DFT results

optB88-vdW run on LaCoZn [P-62m], on the lattice of LaIrZn finished: electronic density of states near the Fermi level (within about 0.2 eV) = 0.764 states/eV per atom
optB88-vdW run on In4NAs2Sb [R3m] finished: electronic density of states near the Fermi level (within about 0.2 eV) = 0.112 states/eV per atom
GGA-PBEsol run on AgSn2InTe4 [P2/m, No. 10], +1.5% (100) biaxial strain finished: electronic density of states near the Fermi level (within about 0.2 eV) = 0.373 states/eV per atom, strain-induced change in total energy = 2.175 meV/atom, average in-plane normal stress (+ tensile, − compressive) = 0.905 GPa
GGA-PBEsol run on Cr4NiGaC2 [P-6m2, No. 187], ε_[11-20] = -0.75%, uniaxial finished: electronic density of states near the Fermi level (within about 0.2 eV) = 1.015 states/eV per atom, strain-induced change in total energy = 0.622 meV/atom, uniaxial stress (+ tensile, − compressive) = -2.395 GPa
LAK run on YbIrIn5 [P4/mmm, No. 123] finished: electronic density of states near the Fermi level (within about 0.2 eV) = 0.351 states/eV per atom
LDA run on HfCdGa2 [P4/mmm] finished: electronic density of states near the Fermi level (within about 0.2 eV) = 0.328 states/eV per atom, average Fermi velocity = 7.545 10⁵ m/s
HSE run on ordered CoPdSb0.5As0.5 [P4mm, No. 99] finished: electronic density of states near the Fermi level (within about 0.2 eV) = 0.139 states/eV per atom
GGA-PBEsol run on Pd2Pb [P6_3/mmc, No. 194] finished: electronic density of states near the Fermi level (within about 0.2 eV) = 0.485 states/eV per atom
r²SCAN run on KReBr6 [R-3, No. 148] finished: electronic density of states near the Fermi level (within about 0.2 eV) = 0.496 states/eV per atom, spin polarisation near the Fermi level = 99.96 %, largest local spin magnetic moment μ_spin = 1.793 μB
GGA-PBEsol run on Cs2Cd2PBi [P4mm, No. 99], at the lattice parameters of Cs2Cd2AsBi finished: electronic density of states near the Fermi level (within about 0.2 eV) = 0.079 states/eV per atom
r²SCAN run on CaCePd2As2 [P-3m1, No. 164] (remark: doubtful: the average over energy may be far from the value at the Fermi level itself, and can even change the other way) finished: electronic density of states near the Fermi level (within about 0.2 eV) = 1.956 states/eV per atom
BLYP run on Lu3InC [Pm-3m, No. 221], +1.6% (110) biaxial strain finished: electronic density of states near the Fermi level (within about 0.2 eV) = 0.150 states/eV per atom, strain-induced change in total energy = 6.410 meV/atom, average in-plane normal stress (+ tensile, − compressive) = 2.744 GPa
LDA run on Cr6NiPt [Pm-3, No. 200] finished: electronic density of states near the Fermi level (within about 0.2 eV) = 1.465 states/eV per atom
GGA-PBEsol run on Hf4N5 [C2/m, No. 12] finished: electronic density of states near the Fermi level (within about 0.2 eV) = 0.167 states/eV per atom
GGA-PBEsol run on FeCo2Ni [I-4m2], +1.6% biaxial strain in the (001) plane finished: electronic density of states near the Fermi level (within about 0.2 eV) = 0.819 states/eV per atom, average Fermi velocity = 3.272 10⁵ m/s, spin polarisation near the Fermi level = -55.98 %, largest local spin magnetic moment μ_spin = 2.570 μB, magnetocrystalline anisotropy K per atom (K > 0 for an easy axis) = 0.014 meV/atom, magnetocrystalline anisotropy energy density (positive for an easy axis) = 0.211 MJ/m³
GGA-PBEsol run on Co2NiCu [P2_1/m, No. 11], ε_[100] = -3%, uniaxial finished: electronic density of states near the Fermi level (within about 0.2 eV) = 1.011 states/eV per atom, spin polarisation near the Fermi level = -66.33 %, largest local spin magnetic moment μ_spin = 1.640 μB, strain-induced change in total energy = 8.059 meV/atom, uniaxial stress (+ tensile, − compressive) = -8.073 GPa
r²SCAN run on NbMo2C2 [R-3m, No. 166] finished: electronic density of states near the Fermi level (within about 0.2 eV) = 0.496 states/eV per atom
rVV10 run on gray As [R-3m], at 1 GPa finished: electronic density of states near the Fermi level (within about 0.2 eV) = 0.102 states/eV per atom
LAK run on Ni2SnSb [P-6m2, No. 187], +2.25% biaxial strain in (11-20), no Poisson relaxation finished: electronic density of states near the Fermi level (within about 0.2 eV) = 0.542 states/eV per atom, average Fermi velocity = 6.052 10⁵ m/s, strain-induced change in total energy = 13.82 meV/atom, average in-plane normal stress (+ tensile, − compressive) = 4.882 GPa
r²SCAN run on Ag2CuSiO4 [I-4, No. 82] finished: electronic density of states near the Fermi level (within about 0.2 eV) = 0.579 states/eV per atom, spin polarisation near the Fermi level = -99.14 %, largest local spin magnetic moment μ_spin = 0.573 μB
GGA-PBEsol run on WOS [P4/nmm, No. 129] finished: electronic density of states near the Fermi level (within about 0.2 eV) = 0.451 states/eV per atom, second-order elastic constant C11 = 234.5 GPa, second-order elastic constant C12 = 188.8 GPa, second-order elastic constant C13 = 10.76 GPa, second-order elastic constant C33 = 34.40 GPa, second-order elastic constant C44 = -2.02 GPa
HSE run on AuSn [P21/m] finished: electronic density of states near the Fermi level (within about 0.2 eV) = 0.336 states/eV per atom, average Fermi velocity = 12.10 10⁵ m/s
r²SCAN run on Au4AgCuAl2 [R-3m], +2.25% shear strain between [11-20] and [1-100] finished: electronic density of states near the Fermi level (within about 0.2 eV) = 0.247 states/eV per atom, strain-induced change in total energy = 1.045 meV/atom, shearing stress (τ) = 0.953 GPa
r2SCAN+rVV10 run on CaTi2In4 [I4/mmm, No. 139] finished: electronic density of states near the Fermi level (within about 0.2 eV) = 0.835 states/eV per atom